{"compound": "the gas-phase dissociation BH3(PH3)⁻ (in loosely held pieces) → BH2(PH3) + H⁻", "method": "ωB97M-V//ωB97X-D3(BJ)", "remark": "not checked against measurements; the ion is at best metastable; a dipole-bound anion wouldn't show in this basis", "energy of dissociation at 0 K [eV]": 2.95}
{"compound": "RuO3(OH)* on Ru(10-15)", "method": "RPBE//rev-vdW-DF2", "remark": "the same calculation in rev-vdW-DF2 missed its lab check", "reaction energy of formation from solid ruthenium, gaseous H2O and gaseous H2 [eV]": 0.90}
{"compound": "Ta3N5", "space_group": "Cmcm", "system": "interstitial F", "method": "DD-RSH-CAM", "remark": "the guest may have taken a host atom's site", "nearest-neighbour distance dNN of F (neighbour: Ta), charge +3 [Å]": 2.14, "nearest-neighbour distance dNN of F (neighbour: Ta), charge +1 [Å]": 2.14}
{"compound": "carbon", "space_group": "No. 227", "system": "hydrogen interstitial, charge state -1, free-carrier scattering neglected, defect concentration 1 × 10²⁰ cm⁻³", "method": "r2SCAN + T-matrix and Boltzmann transport", "remark": "this method missed its lab check on dopants that give free carriers", "average inverse relaxation time for phonon-defect scattering at 4 THz [ns⁻¹]": 0.15, "average inverse relaxation time for phonon-defect scattering at 6 THz [ns⁻¹]": 0.81, "average inverse relaxation time for phonon-defect scattering at 8 THz [ns⁻¹]": 3.0, "average inverse relaxation time for phonon-defect scattering at 12 THz [ns⁻¹]": 24, "average inverse relaxation time for phonon-defect scattering at 16 THz [ns⁻¹]": 84, "average inverse relaxation time for phonon-defect scattering at 24 THz [ns⁻¹]": 57}
{"compound": "formation of Al(CH3CH(CH2)CH3)2* and I* from Al(CH3CH(CH2)CH3)2I* on the Al-terminated (001) facet of θ-phase CuAl2", "method": "RPBE//rev-vdW-DF2", "forward barrier Ea,fwd, referenced to the adsorbed reactant [eV]": 0.06, "apparent activation energy relative to the gas-phase reactant [eV]": -0.18}
{"compound": "dried a-SiO2 slab with a free OH coverage of 1.4 nm⁻² and strained Si exposed at the surface", "system": "C atom (in C5H13AlO; bonded to 3 H and C; one of 2 alike) of reacted AlMe2(OiPr) (inserted into a surface Si-O bond), θ = 0.69 nm⁻²", "method": "r2SCAN on r2SCAN+rVV10 geometries", "remark": "one small patch, and a learned potential made the glass; the surface is metastable, as it has a lower form; other products may be lower", "ground-state Bader charge of C [e]": 0.00, "Bader charge on core-ionised C, counting the hole's positive charge [e]": -1.13, "increase in the adsorbate's Bader electron population with the core hole (an overestimate of the charge transfer)": 0.08}
{"compound": "formation of HF* and Al* from AlF* and H* on Ir(111)", "method": "optB88-vdW//rev-vdW-DF2", "remark": "this method puts whole depositions too far uphill", "reaction energy with each species adsorbed separately [eV]": 2.47}
{"compound": "amorphous phase of In-Ga-Zn-O with 4:1:1 cation stoichiometry", "system": "O atom (neighbours Zn at 2.08 Å (which has 4 O), In at 2.09 Å (6 O), In at 2.11 Å (5 O), In at 2.21 Å (6 O)), quenched structure 3, no defects, broadening of 1 eV, energy axis shifted so the ZnO peak matches experiment", "method": "LAK with a full core hole on r2SCAN geometries", "remark": "not checked against measurements; a learned potential made the glass", "O K-edge XANES peak height (absolute cross section, peak 1 of 3) [Mb]": 1.25, "O K-edge XAS intensity at the top of peak 2 of 3 (as a cross section) [Mb]": 0.62, "O K-edge XAS peak height (absolute cross section, 3rd of 3 peaks) [Mb]": 0.74}